Calculated properties

| compound | case | theory | remark | band centre of the lowest spin-minority Ta d band within the conduction band, measured from the valence band maximum [eV] | E_d,min − E_V for the lowest minority-spin Ta d level in the conduction band [eV] | top of the lowest Ta d level for minority spin inside the conduction band, VBM-referenced [eV] | electron filling of the lowest spin-minority Ta d-derived level in the conduction band [%] | Ta character of the lowest minority spin Ta d-derived conduction-band level [%] |
|---|---|---|---|---|---|---|---|---|
| tantalum-doped GeO₂ in the rutile (P42/mnm) structure (Ta on 6.25% of Ge sites, 2.2×10²¹ Ta atoms per cm³) | periodically repeated neutral dopants, lattice constants fixed at the undoped r2SCAN values, no SOC | HSE06 on r2SCAN geometries | not checked against measurements | 6.15 | 5.96 | 6.36 | 0.0 | 55 |